1. IrNb3Te6 (space group P6322, hexagonal): r2SCAN meta-GGA spectral reflectance R(λ) at 450 nm 46 %, spectral reflectance R(λ) at 550 nm 40 %, spectral reflectance R(λ) at 633 nm 40 %, spectral reflectance R(λ) at 650 nm 42 %